First-principles data

Task: estimate the HSE06 result for the cobalt indium telluride CoInTe2 (C2, no. 5).
Answer: theoretical smallest direct band-gap energy Eg,dir 0.62 eV

Q: What does PBEsol give for a (101)-oriented surface of Sc2ON (I41/amd, no. 141)?
A: The E_vac − EF is 2.02 eV.

Q: What does PBEsol, for its lowest face give for Hf5Ge2B8 (P-6m2, no. 187)?
A: The specific surface energy is 1.37 J/m2 and the work function is 5.26 eV.

Q: What does r²SCAN+rVV10 give for KAg2SbS4 (I-42m, no. 121)?
A: The crystallographic density Dx is 4.26 g/cm^3, the decomposition energy (negative if stable) is 10 meV/atom and the cohesive energy is 3.26 eV atom⁻¹.

Task: estimate the HSE06 result for LaMgNTe (P4/nmm, no. 129).
Answer: theoretical energy band gap 0.00 eV

Q: What does r²SCAN+rVV10 give for the cadmium indium tin nitride CdIn2SnN4 (Pmn21, no. 31)?
A: The theoretical energy band gap is 0.09 eV.

Q: What does the study of adsorption in HSE06+D4 (starting from r²SCAN's structures) give for a (10-14)-oriented surface of rubidium potassium indium oxide RbK2In3O6 (P-3m1, no. 164)?
A: The ΔE_ads(CO) at the HSE06-D4 level is -0.99 eV.

Q: What does HSE06 with spin-orbit coupling where it matters, at 300 K give for Zn4Ta2O9 (P-3c1) (carriers: electrons)?
A: The HSE06 electron DOS mass is 0.53 m_e.

Q: What does r²SCAN+rVV10 give for Rb2HgI2Cl2 (P21/m, no. 11)?
A: The shallow-donor binding energy in the hydrogenic effective-mass approximation is 240.56 meV, the effective Bohr radius of a hydrogenic donor is 5.0 Å and the static permittivity εs in the screened Coulomb potential of a point charge is 6.7.

Task: estimate the r²SCAN result for the hafnium tin oxide Hf3SnO8 (C2/c, no. 15).
Answer: magnetic moment per atom 0.00 μB per atom

Task: estimate the r²SCAN, harmonic result for CsMg4B3N6 (P-1, no. 2) (element: Cs).
Answer: lowest optical phonon frequency ω_opt(Γ) in r2SCAN (< 0 if imaginary) 33 cm-1, highest q = 0 phonon frequency from the analytic part of the r2SCAN dynamical matrix 1760 cm-1, minimum r2SCAN phonon frequency at cell-doubling zone-boundary points (negative if imaginary) 15 cm-1, r2SCAN most negative phonon frequency (0 if no imaginary modes) 0 cm-1, phonon cutoff frequency from r2SCAN 1869 cm-1 and r²SCAN mean phonon frequency 505 cm-1

Q: What does r²SCAN give for the actinium copper silicide Ac3Cu4Si4 (Immm, no. 71)?
A: The crystallographic density Dx is 7.55 g/cm^3, the decomposition energy (negative if stable) is 50 meV/atom, the cohesive energy is 4.59 eV atom⁻¹ and the density of states at the Fermi energy is 0.41 per eV per atom.